Calculated properties

compound	symmetry	system	functional	result
Cs₂Ca₂H₂ClF₃	Fmmm, No. 69	-	HISS	theoretical band gap 5.66 eV
PtAgO2	P2/m	Cd substituting for Ag (site 2 of 2), 1 in 6	HSE06	theoretical widest gap near the Fermi level 1.412 eV; theoretical gap between filled and empty levels 0.000 eV